{"compound": "initially bare Si(100), with buckled dimers (p(2×2)), then modified (added HBr: 6.8 per nm²)", "system": "recoil ejection of SiBr3(SiH) from the surface, kick along the outward normal to the group SiBr3(SiH) as a whole, which has 2 Si-Si bonds to the surface and whose Si lies 3.10 Å below the highest atom, 1.18 nm² cell at 0 K, one trajectory after a recoil of 7.341 eV", "method": "r2SCAN molecular dynamics", "height gain of the SiBr₃(SiH) after 453.15 fs [angstrom]": 3.50, "height gain of the SiBr₃(SiH) after 614.63 fs [angstrom]": 4.00}